Calculated properties

w-AlN, Hf–O defect pair (Hf_Al–O_N), charge -2, C1 symmetry | HSE06 at r2SCAN's lattice | minimum O-Al bond distance at the defect in the 72-site cell with one k-point 1.781 Å